Simulation summary

We ran DD-PBE0 on HSE06 geometries on N on O's site next to a vacancy of O in monoclinic ZrO2 [P21/c] (charge 0, spin 1/2, on the O site with 4 Zr at a mean 2.21 Å and the O site with 3 Zr at a mean 2.09 Å, about C1 symmetry, nucleus: Zr with 5 O at 2.06 to 2.29 Å and 1 N at 2.09 Å, 3.48 Å from the atom with the most spin) (remark: not checked against measurements; the sign means little, as η is near 1) and found that its e²qQ/h (⁹¹Zr) is 43.9 MHz.
When a vacancy of O next to a vacancy of Zr in HfZrO4 [Pc] (polar orthorhombic phase, Hf and Zr in alternate (001) planes, charge -3, spin 1/2, on the O site with 1 Hf and 2 Zr at a mean 2.11 Å, about C1 symmetry, nucleus: Zr with 6 O at 2.00 to 2.28 Å, with the most spin) is calculated with DFT-HSE06, the e²qQ/h (⁹¹Zr) is -36.4 MHz, the η_Q is 0.79, the Voronoi spin population of the atom is 0.298 electrons, the s contribution to the site's PAW-sphere spin magnetisation is 0.027 electrons, the PAW-sphere p spin population of the atom is 0.007 electrons and the atomic d spin population ρ_d (PAW sphere) is 0.122 electrons.
We ran DD-PBE0 on HSE06 geometries on Zr on Si's site next to interstitial O in alpha-quartz SiO2 [P3221] (charge +2, spin 1, about C1 symmetry, nucleus: Zr with 5 O at 1.89 to 2.36 Å, part of the defect, 3.45 Å from the atom with the most spin) (remark: the sign means little, as η is near 1) and found that its e²qQ/h (⁹¹Zr) is 31.3 MHz.